DFT results

tetragonal BaCe2CuSe5 (I4/mcm, no. 140); r2SCAN+rVV10; average Bader volume of Ba 26.5 Å3; average Bader volume of Ce 19.5 Å3; average Bader volume of Cu 14.1 Å3; average Bader volume of Se 29.3 Å3
monoclinic NiPd3Ga (C2/m, no. 12); DFT (r2SCAN); average Bader volume of Ni 11.0 Å3; average Bader volume of Pd 15.7 Å3; average Bader volume of Ga 11.4 Å3
monoclinic TlNpI6 (C2/m, no. 12); r2SCAN+rVV10; average Bader volume of Tl 31.6 Å3; average Bader volume of Np 20.5 Å3; average Bader volume of I 50.2 Å3
SrZnPu2N4 (Cmcm); DFT (r2SCAN); average Bader volume of Sr 17.8 Å3; average Bader volume of Zn 10.3 Å3; average Bader volume of Pu 16.8 Å3; average Bader volume of N 14.7 Å3
Y2CoFeO6 (C2/m); r2SCAN+U; average Bader volume of Y 12.4 Å3; average Bader volume of Co 7.1 Å3; average Bader volume of Fe 7.1 Å3; average Bader volume of O 11.5 Å3
filled skutterudite BaFe4As12; DFT (r2SCAN); average Bader volume of Ba 21.3 Å3; average Bader volume of Fe 11.5 Å3; average Bader volume of As 19.1 Å3